First-principles data

- cubic C(100)/ferroelectric orthorhombic ZrO2(100) heterointerface: r²SCAN+rVV10 with HSE06 band edges ΔE_v (film relative to the substrate) 3.37 eV, ΔE_c (film relative to the substrate) 3.18 eV
- cubic ZnS(110)/monoclinic TiS3(10-1) heterointerface: r²SCAN+rVV10 with HSE06 band edges ΔE_v (film relative to the substrate) -0.926 eV, ΔE_c (film relative to the substrate) 1.39 eV
- orthorhombic LaAsTe(100)/tetragonal SnO(001) heterointerface: r²SCAN+rVV10 with HSE06 band edges ΔE_v (film relative to the substrate) 0.313 eV, ΔE_c (film relative to the substrate) 0.525 eV
- orthorhombic PbZrO3(001)/rock-salt MgO(100) heterointerface: r²SCAN+rVV10 with HSE06 band edges ΔE_v (film relative to the substrate) 0.536 eV, ΔE_c (film relative to the substrate) -2.62 eV
- orthorhombic Sc2Se3(001)/orthorhombic YAlO3(100) heterointerface, fit 2: r²SCAN+rVV10 with HSE06 band edges ΔE_v (film relative to the substrate) 2.62 eV, ΔE_c (film relative to the substrate) -3.48 eV
- β-Zr2N2S(0001)/orthorhombic Zn2SnO4(101) [spinel (111)] heterointerface: r²SCAN+rVV10 with HSE06 band edges ΔE_v (film relative to the substrate) 1.97 eV, ΔE_c (film relative to the substrate) 0.590 eV
- half-Heusler VFeSb(110)/orthorhombic MoO3(100) heterointerface: r²SCAN+rVV10 with HSE06 band edges ΔE_v (film relative to the substrate) 2.21 eV, ΔE_c (film relative to the substrate) 0.454 eV
- monoclinic VS4(010)/rock-salt MgO(100) heterointerface: r²SCAN+rVV10 with HSE06 band edges ΔE_v (film relative to the substrate) 1.24 eV, ΔE_c (film relative to the substrate) -3.90 eV
- R3m InGaZnO4(11-20) on R-3 ZnPdF6(01-12): r²SCAN+rVV10 with HSE06 band edges ΔE_v (film relative to the substrate) 2.49 eV, ΔE_c (film relative to the substrate) 1.57 eV
- monoclinic HfS3(001)/SiC(110) (F-43m) heterointerface: r²SCAN+rVV10 with HSE06 band edges ΔE_v (film relative to the substrate) 0.226 eV, ΔE_c (film relative to the substrate) -0.0602 eV
- orthorhombic Sr3Sn2O7(100)/cubic SrTiO3(100) heterointerface: r²SCAN+rVV10 with HSE06 band edges ΔE_v (film relative to the substrate) -0.481 eV, ΔE_c (film relative to the substrate) 0.314 eV
- cubic GeTe(100)/orthorhombic MoO3(100) heterointerface: r²SCAN+rVV10 with HSE06 band edges ΔE_v (film relative to the substrate) 3.20 eV, ΔE_c (film relative to the substrate) 0.274 eV